First-principles data

amorphous In-Ga-Zn oxide (In:Ga:Zn = 2:1:3), In atom (bonded to 6 O; 2.76 Å from the defect) at an O vacancy (charge +2; the missing O was bonded to 2 In and 1 Zn; nearest metals Zn at 2.1 Å, In at 2.4 Å, In at 2.8 Å, Zn at 3.1 Å and Zn at 3.1 Å) / LAK on r2SCAN geometries (remark: such values missed their lab check, which had only other elements; a learned potential made the glass; includes a lasting rearrangement of the glass) / quadrupole coupling C_Q of ¹¹⁵In 327 MHz
non-crystalline In-Ga oxide of metal composition In:Ga = 2:1, In atom (bonded to 5 O; to 6 O without the defect; 2.37 Å from the defect) at an O vacancy (charge +2; the missing O was bonded to 4 In; nearest metals In at 2.2 Å, In at 2.4 Å, In at 2.6 Å, In at 2.7 Å and In at 3.5 Å) / HSE06 on r2SCAN geometries (remark: such values missed their lab check, which had only other elements; a learned potential made the glass) / quadrupole coupling C_Q of ¹¹⁵In 328 MHz